DFT results

We ran PBEsol ΔSCF on r2SCAN+rVV10 geometries on a surface Hf atom (bonded to 6 O, and to Cl of the adsorbate; 1.4 Å below the adsorbate-free surface's top heavy atom; one of 3 alike) beside intact adsorbed TiCl4 on clean m-HfO$_2$($\bar{1}$11) (coverage 0.76 × 10¹⁴ cm⁻²) (remark: its lab check passed, but had no case like this; less sure for a transition metal in a compound) and found that its Hf 4f7/2 core-level shift with respect to the substrate line is 0.12 eV. We ran PBEsol ΔSCF on r2SCAN+rVV10 geometries on a Hf atom (in ClHHfO; bonded to O and Cl, and to 3 O of the surface) of the adsorbed product of the step (O)2HfCl2* + H2O → (O)2HfCl(OH)* + HCl (earlier: HfCl4 binds at O-H and loses Cl as HCl, then the grafted group loses Cl as HCl to another O-H) on amorphous SiO2 with 4.1 OH per nm² (coverage 0.69 per nm²) (remark: not checked against measurements; one small patch, and a learned potential made the glass; the surface is metastable, as it has a lower form; the product may have lower forms; less sure for a transition metal in a compound) and found that its Hf 4f7/2 chemical shift referenced to the hafnium atom bonded to 4 Cl in the free HfCl$_4$ molecule is -1.19 eV.